formula & system & functional & remark & Al 2p3/2 BE (vs. E$_{vac}$ of the adsorbate-free surface, one-point calibration to experiment) [eV] \\
\hline
pristine GaN(10$\bar{1}$0) & Al atom (in C2H5Al; bonded to C, and to 2 N and Ga of the surface) of reacted AlEt3 (split into C2H5Al (on Ga and N) and 2 × C2H5 (on Ga)), surface concentration Γ = 1.01 nm⁻² & r2SCAN ΔSCF on r2SCAN+rVV10 geometries & its lab check passed, but had no case like this; its calibration, in a metal, may not carry over; other products may be lower & 79.12 \\